Simulation summary

## reaction Al(CH3CH(CH2)CH3)2(iPr-amd)* → Al(CH3CH(CH2)CH3)(iPr-amd)* + CH3CH(CH2)CH3* on Al/Cu-terminated θ-CuAl2(101), iPr-amd: N,N'-diisopropylacetamidinate
harmonic transition-state theory on optB88-vdW//rev-vdW-DF2 results
remark: the same calculation in rev-vdW-DF2 missed its lab check on barriers
log10 k<sub>fwd</sub> (s⁻¹) at 200 °C: 6.0
log10 k<sub>fwd</sub> (s⁻¹) at 300 °C: 7.1
log10 k<sub>fwd</sub> (s⁻¹) at 400 °C: 7.9
log10 of the reverse rate constant in s⁻¹ at 300 °C, per site at unit coverages: 1.1
log₁₀ of the surface reaction probability per collision from the gas phase at 300 °C: -1.9

## single gallium atom on the (0001) face of hafnium
RPBE results
remark: the same calculation in r2SCAN+rVV10 missed its lab check on metal adatoms; the slab's magnetism may be an artefact
E<sub>b</sub> of the adatom relative to the free atom (negative = bound): -2.853 eV

## the reaction Ru(dmbd)(CO)3* → Ru(CH3C(CH2)C(CH2)CH2)(CO)3* + H* on Al-terminated RuAl(100) precovered with 6.2 CH3 per nm², 1.61 nm² cell, dmbd: 2,3-dimethylbutadiene
RPBE//rev-vdW-DF2 results
remark: the barrier may be too high, as the path starts above the reactants' lowest state; the reactant is unbound in this method, so this means little
energy barrier for the surface reaction from the adsorbed initial state: 4.31 eV

## tantalum mononitride (TaN) (space group P-62m, hexagonal), vanadium-for-tantalum substitution, lowest-energy inequivalent site, rich limits bounded by the elemental phases or spontaneous vacancy formation, competing compounds not considered
DFT-r2SCAN results
remark: not checked against measurements; may not be converged with the cell's size
heat of solution of bulk vanadium at the Ta-rich limit: 0.43 eV
heat of solution of bulk vanadium at the N-rich limit: -2.27 eV

## amorphous InZnO_x (In/Zn = 1/2), Zn atom (with a share of the trapped electrons; neighbours O at 1.94, 1.97 and 2.12 Å; nearest metal In at 2.64 Å; 4.17 Å from the defect) at interstitial H (charge -1; as a hydroxyl; nearest metals Zn at 2.2 Å, Zn at 2.4 Å, Zn at 2.5 Å, In at 2.7 Å and In at 2.7 Å)
DFT-r2SCAN results
remark: such values missed their lab check; a learned potential made the glass; metals trap two of the electrons, and in HSE06 such forms are almost never as stable as charge +1; includes a lasting rearrangement of the glass
C_Q(⁶⁷Zn): 21.9 MHz
electric-field-gradient (EFG) asymmetry η: 0.43

## β-Si3N4(0001) with 6.0 OH and 6.0 NH per nm², N atom (in C10H31N5Ta, which has no bond to the surface; bonded to 2 C and Ta; one of 4 alike) of reacted Ta(NMe2)5 (turned into C10H31N5Ta (with H from the slab, with no bond to the surface)), coverage 0.67 per nm²
r2SCAN on r2SCAN+rVV10 geometries results
remark: the surface is metastable, as it has a lower form; other products may be lower
Bader atomic charge q(N) in the electronic ground state: -1.28 e
final-state partial charge on N from Bader analysis, including the charge of the core hole: -1.20 e
Bader electron gain ΔN of the adsorbate in response to core ionization (overestimates the transferred charge): 0.06
initial-state N 1s CLS range over like atoms (max − min): 0.41 eV

## dissociation of adsorbed CNH into CN* and H* on Al-terminated ZrAl<sub>3</sub>(110) (D0₂₃ structure)
optB88-vdW//rev-vdW-DF2 results
remark: the same calculation in rev-vdW-DF2 missed its lab check
energy barrier for the surface reaction from the adsorbed initial state: 0.92 eV

## SnAu (space group P6<sub>3</sub>/mmc, hexagonal), NiAs prototype, fully relaxed shear in the (0001)[2-1-10] slip system
DFT-r2SCAN results
remark: past the first instability in r2SCAN
Cauchy shear stress at 17.5% shear strain: 3.61 GPa
Cauchy shear stress at 21% shear strain: 3.87 GPa
Cauchy shear stress at 22.4% shear strain: 3.90 GPa
Cauchy shear stress at 24.5% shear strain: 3.84 GPa
Cauchy shear stress at 28% shear strain: 3.19 GPa

## decomposition of SiH<sub>3</sub>Cl* to SiH<sub>2</sub>Cl* + H* over silicon-terminated Mo<sub>3</sub>Si(110) with preadsorbed oxygen (17.0 atoms/nm²), supercell area of 1.35 nm²
rev-vdW-DF2 results
remark: this method missed its lab check on clean surfaces' barriers; the layer has a lower arrangement that the search missed; the surface itself rearranges; counts from the reactant's rearranged layer; the top may be too high, as its layer is in a higher form than the reactant's; the search may have missed a lower arrangement of the layer; may include a further rebuilding of the surface; only an estimate, as no saddle converged; it binds differently on the clean surface
transition-state energy relative to that on the clean surface, both referenced to the gas phase: 5.34 eV

## sapphire (aluminum oxide), rhenium-for-aluminum substitution (Re<sub>Al</sub>), charge +2, spin 1, about C1 symmetry, nucleus: O with 1 Re at 1.90 Å and 3 Al at 1.90 to 2.11 Å, 1.9 Å from the atom with the most spin
DFT-HSE06 results
smallest-magnitude principal value of the ¹⁷O hyperfine tensor: 4.99 MHz
¹⁷O A-tensor eigenvalue of intermediate magnitude: 5.78 MHz
principal component of A(¹⁷O) with the largest absolute value: -13.7 MHz
core correction A<sub>1c</sub> to the ¹⁷O Fermi-contact hyperfine coupling: 4.21 MHz

## Hf(NMe2)4 adsorbed on bare anatase TiO2(001), coverage 0.78 per nm², reacted: split into HfC6H18N3 (on O and Ti) and C2H6N (on Ti), 1 Hf-N bond opened
HSE06-D3//r2SCAN+rVV10 results
remark: not checked against measurements; the real surface's reconstruction is left out; the surface is metastable, as it has a lower form; other products may be lower
reactive adsorption energy from the gas (negative if exothermic): -5.53 eV

## gaseous ZnMe(OiPr), name: isopropoxo(methyl)zinc
binary-encounter-Bethe (BEB) theory on Hartree-Fock orbitals with an ωB97M-V threshold results
remark: not checked against measurements
total electron-impact ionization cross section at 10 eV: 0.0821 Å²

## surface reaction MoBr<sub>4</sub>* + SiI<sub>3</sub>* → MoBr<sub>3</sub>* + SiBrI<sub>3</sub>* on an Mo/Si-terminated (110) slab of tetragonal MoSi<sub>2</sub>
optB88-vdW//rev-vdW-DF2 results
remark: the same calculation in rev-vdW-DF2 missed its lab check
reaction barrier referenced to the separately adsorbed reactants: 1.04 eV

## Al(N(CH3)2)2(EtCp) adsorbed on Al-terminated Ni2Al3(10-11)
detailed balance with unit sticking on r2SCAN+rVV10//rev-vdW-DF2 results
remark: the same calculation in rev-vdW-DF2 missed its lab check on binding energies; an adsorbate's ring lies on the surface, and has nearly left its metal
lg(k<sub>des</sub>/s⁻¹) at T = 200 °C: -15.4
lg(k<sub>des</sub>/s⁻¹) at T = 300 °C: -8.8
lg(k<sub>des</sub>/s⁻¹) at T = 400 °C: -4.3

## CHOH on Ru(0001) precovered with C5HF6O2 (hfac) at 1.3 per nm², 1.59 nm² cell, hfac: hexafluoroacetylacetonate
rev-vdW-DF2 results
remark: this method missed its lab check on clean surfaces
formation energy relative to CH<sub>4</sub>(g), H<sub>2</sub>O(g) and H<sub>2</sub>(g): 0.97 eV

## a Ge vacancy near the interface of SiO2 on Si0.75Ge0.25(110) strained to Si, 6.8 Å into the Si0.75Ge0.25 from interface 1, at a site bonded to 1 Ge + 3 Si
TASK results
remark: one site in one model; one charge is only metastable; a nearby site is lower; a lower state of another sort isn't counted; not converged with the cell's size; the same calculation in HSE06 missed its lab check
trap energy E<sub>T</sub> − E<sub>V</sub> for the +1/0 transition, with respect to the Si<sub>0.75</sub>Ge<sub>0.25</sub> valence band: -0.47 eV